Computed values

Ag1 Au1 O4 Sr2 (space group C2/m) by MACE-MPA-0+D3(BJ) (machine-learned potential) → atomic volume 16 A^3/atom
Ga1 Nb1 O4 (space group F-43m) by DFT-HSE06 → calculated Eg^dir 6.568 eV, modulus of rigidity (Hill average) 18.72 GPa, VRH-averaged elastic modulus E 52.78 GPa, C11 112.4 GPa, C12 89.24 GPa, C44 25.81 GPa
Ba3SrHf2Se4S4 (space group P1) by DFT-r2SCAN (remark: doubtful) → electron effective mass 1.45 mₑ
Ag1 Cl4 In1 (space group I-4) by PET-MAD-S 1.6+D3(BJ) (machine-learned potential) → modulus of rigidity (Hill average) 3.40 GPa, VRH-averaged elastic modulus E 9.32 GPa, C11 14.95 GPa, C12 10.30 GPa, C13 10.96 GPa, C33 15.04 GPa
Br4 Rb2 S1 (space group I4/mmm) by HLE17 → electron effective mass 1.17 mₑ
Al8 Cu1 Ti1 W2 (space group P312) by EAM (force field) (remark: doubtful: it relaxed to a cell whose proportions differ from the given one's by over 8%; without LO-TO splitting) → top zone-centre optical mode 288 1/cm
As1 In1 O4 (space group Cmcm), keeping the InVO4 lattice by M05-2X → calculated energy gap 7.0 eV
Ba2 Cl1 H3 (space group P-3m1) by DFT-PBEsol → atomic volume 20 A^3/atom
zinc blende BeSe (space group F-43m), +1.12% shear, axes [001] and [110] by DFT-HSE06 → calculated energy gap 3.5 eV [measured: unstrained BeSe (F-43m): band gap 4.2 eV]
As1 B4 P1 Sb2 (space group R3m), -1% strain applied along the [11-20] axis by DFT-HSE06 → frequency of the lowest Γ-point optical mode (negative values denote imaginary frequencies) 83.89 1/cm
Ba2 Lu1 O6 Ta1 (space group Fm-3m) by vdW-DF-cx → atomic volume 15 A^3/atom
Zn6S3Se2Te (space group P3m1) by DFT-HSE06 → formation enthalpy -0.8 eV/atom